DFT results

- the reaction Ru(CH3)Cp(CO)2* → Ru(CH3)(CO)2* + (Cp)* on Ru(0001): RPBE//rev-vdW-DF2 (remark: it probably has a faster way to split; DFT didn't follow the whole path) energy barrier for the surface reaction from the adsorbed initial state 0.80 eV, E$_{a}$,app (from the gas-phase reactant) 0.38 eV
- CCHCHCHCCHO(ads) → CCCHCHCCHO(ads) + H(ads) on the Mo(111) surface: r2SCAN+rVV10//rev-vdW-DF2 (remark: the same calculation in rev-vdW-DF2 missed its lab check) energy barrier for the surface reaction from the adsorbed initial state 0.24 eV